Calculated properties

Compound & Symmetry & Method & DOS near E$_F$ (about ±0.4 eV) [states/eV per atom] & Excess enthalpy over a mechanical mixture of P-3m1 Ti$_2$O and P-3m1 Zr$_2$O [meV/atom] \\
\hline
ordered Zr$_{1.25}$Ti$_{0.75}$O & Cm, monoclinic & r2SCAN meta-GGA & 0.374 & 57.71 \\